First-principles data

| compound | case | theory | remark | result |
|---|---|---|---|---|
| clean Co(0001) | reaction [C6H17N2Si]* + Ru(EtCp)2 → EtCp* + [C6H17N2Si]Ru(EtCp)* (Ru(EtCp)2 = bis(ethylcyclopentadienyl)ruthenium) at a full inhibitor layer of bis(dimethylamino)dimethylsilane (bound by SiMe2(NMe2)2 → SiC6H17N2* + ½ H2; 0.7 per nm²), lateral cell area 1.47 nm², under 10 Pa of gas | transition-state theory on r2SCAN+rVV10 | not checked against measurements; from a constrained structure, not a true saddle; with estimated vibrations | log10 of the prefactor of the reaction from the adsorbed state in s⁻¹ (250 °C) 13.1; log10 of the rate constant of the reaction from the adsorbed state in s⁻¹ (250 °C) -5.9 |
| gaseous Hf(SiH3)F3 | - | ωB97X-D3(BJ) | - | dipole moment 0.34 D |
| the 180° domain wall on (100) in polar orthorhombic (Pca21) Hf0.5Zr0.5O2 | with the tetragonal pattern reversed and the polar layers in register, cations ordered in planes that alternate along b | HSE06 on r2SCAN+rVV10 geometries | not checked against measurements | calculated band gap (of a single domain, on the supercell's k-mesh) 5.72 eV; calculated band gap (with the walls, on the supercell's k-mesh) 5.53 eV; valence band edge relative to a single domain's 0.14 eV; conduction band edge relative to a single domain's -0.06 eV |
| clean W(110) | benzoic acid adsorbed, lateral cell area 1.13 nm², under 10 Pa of gas | transition-state theory on optB88-vdW//r2SCAN+rVV10 | not checked against measurements | log10 of the equilibrium fractional coverage by the intact molecule, ignoring reactions (250 °C) 0.0 |
| Al-substituted Si3Ge (P-4m2, 2.08% of Si atoms replaced, dopant density 7.5×10²⁰ cm⁻³) | ordered alloy, periodic array of neutral dopants, site beside 2 Si and 2 Ge, at the undoped r2SCAN lattice, site symmetry mm2, no spin-orbit coupling | DFT (r2SCAN) | not checked against measurements; another form is close in energy, and other methods may prefer it | dopant scattering potential for holes (rms matrix element times cell volume, between states 0.57 Å⁻¹ apart and 0.32 eV from the band edge) 80 eV Å³ |
| B-substituted Si3Ge (P-4m2, 6.25% of Ge atoms replaced, dopant density 7.5×10²⁰ cm⁻³) | neutral dopants arranged periodically in an ordered alloy, fixed undoped r2SCAN cell, without spin-orbit interaction | DFT (r2SCAN) | not checked against measurements | shift of the valence band edge on doping (aligned at the host's cores) 0.062 eV; spectral weight kept by the valence band edge 99 %; share of the valence band edge on B 2.0 %; shift of the conduction band edge on doping (aligned at the host's cores) 0.074 eV; spectral weight kept by the conduction band edge 95 %; share of the conduction band edge on B 0.6 % |
| a-HfO2 with a surface OH coverage of 6.7 per nm² | reaction MoCl5 → MoCl4* + Cl* at a full inhibitor layer of butylphosphonic acid (bound by BuPO3H2 + OH* → PC4H10O3* + H2O; 3.3 per nm²), lateral cell area 1.19 nm², under 10 Pa of gas | transition-state theory on r2SCAN+rVV10 | not checked against measurements; an unconfirmed saddle; one patch of a glass that a learned potential made; with estimated vibrations | log10 of the prefactor of the reaction from the adsorbed state in s⁻¹ (400 °C) 10.7; log10 of the rate constant of the reaction from the adsorbed state in s⁻¹ (400 °C) 3.8 |
| (0001) face of ruthenium with 25% of its hcp hollows filled by oxygen in a 2×2 superstructure | C atom (in C2H6N; bonded to 3 H and N; C-N 1.47 Å) of the adsorbed product of the step Ti(NMe2)4 → Ti(NMe2)3* + NMe2*, θ = 0.99 nm⁻² | r2SCAN+rVV10 | the product may have lower forms | bond length C-H 1.10 Å; height above the adsorbate-free surface's top heavy atom 1.6 Å |
| cleavage of free PdCl2⁺ into PdCl and Cl with the charge retained on the Cl fragment | - | ωB97M-V//ωB97X-D3(BJ) | not checked against measurements | dissociation energy at 0 K 4.45 eV |
| B2H6 on 4H-polytype SiC(0001) whose top Si atoms each carry one H | molecular adsorption, coverage 1.02 nm⁻² | HSE06-D3//r2SCAN+rVV10 | not checked against measurements | adsorption energy (negative if bound) -0.23 eV |
| R-stacked bilayer of trigonal prismatic MoS2 with the top-layer anions directly above the bottom-layer metal atoms | in-plane lattice strained -2% along both axes, site letters run upward, cations lowercase and anions uppercase | HSE06-D3(BJ) on r2SCAN+rVV10 geometries | not checked against measurements | electrostatic potential step (vacuum above minus below) -44.2 mV |
| an N dangling bond (backed by three Al) near the interface of Al2O3 on Al0.25Ga0.75N(0001) | 1.1 Å into the Al0.25Ga0.75N from interface 2, the N face, (000-1), of Al0.25Ga0.75N against Al2O3, total charge +1, reaction: among the atoms of N-H + H on an anion, a step that breaks N-H, Al-O and O-H and forms N-H and O-H | DFT (r2SCAN) | one path at one site in one model; not checked against measurements | reaction energy (final less initial state) 0.93 eV |